First-principles data

crystal, symmetry, system, theory, remark, result
GaSi2Y2, Immm, "(100) surface, t_film = 4.0 Å", r²SCAN+D3(BJ), -, average DOS within approximately ±0.2 eV of the Fermi level 0.530 states/eV per atom
GaHf2N, P63/mmc, "(10-10) surface, t_film = 8.3 Å", DFT (r2SCAN), -, average DOS within approximately ±0.2 eV of the Fermi level 0.473 states/eV per atom
GdAl, -, "(110) film, about 8 Å thick", DFT-PBEsol, -, average DOS within approximately ±0.2 eV of the Fermi level 1.140 states/eV per atom; spin polarization ratio near the Fermi energy -8.72 %; largest atomic spin magnetic moment 6.917 μ_B
Pt2Se10SnV2, Cm, "ultrathin sheet, 1 ML", rVV10, -, average DOS within approximately ±0.2 eV of the Fermi level 0.359 states/eV per atom; spin polarization ratio near the Fermi energy 54.27 %; largest atomic spin magnetic moment 1.255 μ_B
AgHfZn, P4/nmm, "(100) surface, t_film = 7.8 Å", hybrid DFT (HSE06), -, average DOS within approximately ±0.2 eV of the Fermi level 0.562 states/eV per atom
AuInBi, P63mc, -, DFT (r2SCAN), -, average DOS within approximately ±0.2 eV of the Fermi level 0.459 states/eV per atom; shear modulus (VRH average) 5.72 GPa; E_Hill 16.61 GPa; C11 69.63 GPa; C12 56.53 GPa; C13 50.03 GPa
CdSn4Te5, I4, -, DFT-PBEsol, -, average DOS within approximately ±0.2 eV of the Fermi level 0.129 states/eV per atom; shear modulus (VRH average) 24.37 GPa; E_Hill 62.60 GPa; C11 105.6 GPa; C12 33.05 GPa; C13 9.01 GPa
InMgSc2, Pmmm, -, vdW-DF-cx, -, average DOS within approximately ±0.2 eV of the Fermi level 0.971 states/eV per atom; average Fermi velocity 2.509 10⁵ m/s
Ag3Au8, C2/m, "(100) surface, t_film = 8.8 Å", DFT (r2SCAN), -, average DOS within approximately ±0.2 eV of the Fermi level 0.288 states/eV per atom
Mo2Ta3W2, P-1, -, rev-vdW-DF2, -, average DOS within approximately ±0.2 eV of the Fermi level 0.586 states/eV per atom
In3Ga2Te5, I4/mmm, "(110) surface, 12.1 Å film", hybrid DFT (HSE06), "doubtful: the k-mesh, or the interpolation on it, may be too coarse", average DOS within approximately ±0.2 eV of the Fermi level 0.334 states/eV per atom
Co2Sc2Zn, -, "slab model of the (100) surface, thickness ≈ 10 Å, indices referred to the ordered cell", hybrid DFT (HSE06), -, average DOS within approximately ±0.2 eV of the Fermi level 0.488 states/eV per atom
RuSeSn, -, "slab model of the (010) surface, ≈9-Å-thick layer with the outermost Se substituted by Te, indices in the ordered crystal's lattice basis", DFT (LDA), -, average DOS within approximately ±0.2 eV of the Fermi level 0.680 states/eV per atom
In6Sn, R-3, -, MGGAC, -, average DOS within approximately ±0.2 eV of the Fermi level 0.443 states/eV per atom
CuTe4Y5, I4/m, "(110) surface, t_film = 20.1 Å", DFT (r2SCAN), "doubtful: the average over energy may be far from the value at the Fermi level itself, and can even change the other way", average DOS within approximately ±0.2 eV of the Fermi level 0.396 states/eV per atom
CuGaNiRh, F-43m, -, optB88-vdW, -, average DOS within approximately ±0.2 eV of the Fermi level 0.332 states/eV per atom; average Fermi velocity 5.257 10⁵ m/s